First-principles data

When a Ga_{In}-O_{i} pair in bixbyite indium(III) oxide (q = 0, 6-fold coordinated In site, host In–O bond lengths 2.13–2.23 Å) is calculated with r2SCAN, the Bader charge of In (one atom 4.0 Å from the defect's centre) is 1.93 e, the Bader charge of In (one atom 4.1 Å from the defect's centre) is 1.93 e and the Bader charge of O (one atom 5.3 Å from the defect's centre) is -1.29 e.
We ran r2SCAN on Sn_{Ga} in IGZO (space group No. 10) (+1 charge state, Ga and Zn arranged in ordered rows) and found that its Bader charge of In (one atom 3.7 Å from the defect's centre) is 1.94 e.
When a vacancy of In in zinc-blende InP (space group F-43m) (charge -3, atom: In with 4 P at 2.52 to 2.60 Å, 4.0 Å from the defect) is calculated with r2SCAN, the Bader charge of In (ground state) is 0.79 e and the change in the Bader charge of In (from the perfect crystal) is -0.03 e.